Q: What does r2SCAN+rVV10 give for a 4-atom Ti cluster on α-cristobalite SiO2(101) with 2.4 OSiMe3 and 2.4 OH per nm² (lowest form found, unreacted with the surface) (remark: this method missed its lab check; may include a change of the surface itself; an atom lies within the surface; a lower flat form between the capping groups may have been missed; a much lower form may have been missed; rests on an intact structure that is metastable against reacting with the surface; the flat form may be barely stable, or a saddle)?
A: The cluster binding energy per atom vs. separated adatoms on the surface (positive = bound) is 1.63 eV, the formation energy per atom relative to the bulk metal is 2.46 eV, the cluster binding energy per atom with respect to atoms in vacuum (> 0 if bound) is 2.42 eV and the energy required to break up into separate 2- and 2-atom clusters on the surface is 1.72 eV.

Task: estimate the PBEsol on rescaled r2SCAN geometries result for a freestanding [110]-oriented nanowire, 0.59 nm in diameter, of TaN (Fm-3m, cubic) (8 atoms per repeat, as Ta4N4, 300 K, current along the wire) (remark: not checked against measurements).
Answer: ballistic conductance at E − EF = -0.2 eV 3.88 G₀, ballistic conductance at E − EF = -0.1 eV 2.63 G₀, ballistic conductance at E − EF = +0.1 eV 2.00 G₀ and ballistic conductance at E − EF = +0.2 eV 2.01 G₀

Q: What does r²SCAN give for an O atom (bonded to 1 In, 1 Ga and 2 Zn; 2.81 Å from the defect) at an O vacancy (charge +2; the missing O was bonded to 1 Ga and 2 Zn; nearest metals Zn at 2.2 Å, Ga at 2.7 Å, Zn at 2.8 Å, Zn at 3.0 Å and Ga at 3.5 Å) in a-InGaZnO4 model prepared by cooling at 3 K/ps (remark: not checked against measurements; a learned potential made the glass; includes a lasting rearrangement of the glass; without the cell's charged background, about 0.2 eV higher per unit of positive charge; with the core hole its sign may differ)?
A: The O 1s binding energy shift without final-state effects, relative to the O average in the defect-free film is -0.07 eV and the O 1s binding energy shift without final-state effects, relative to the same atom in the absence of the defect is -0.34 eV.

Q: What does r²SCAN give for polar orthorhombic (Pca21) Hf0.5Zr0.5O2 with Ca on 6.25% of the cation sites and compensating vacancies on 3.12% of the O sites (clamped to the polar phase's (001) plane at +2% biaxial strain, in its own lowest orientation, one quasi-random Hf15Zr15Ca2O62 cell) (remark: not checked against measurements)?
A: The smallest pseudocubic lattice constant is 5.009 Å, the intermediate pseudocubic lattice constant is 5.158 Å and the longest pseudocubic lattice parameter is 5.378 Å.